First-principles data

According to HSE06, a neutral O vacancy (next to 2 Fe and 1 Hf) in HfFe2PbO6 (Amm2, orthorhombic) (30 atoms per supercell, pure elements as reference) (remark: not the ground state; doubtful: it includes the strain energy of another functional's geometry) has a formation energy of 4.47 eV.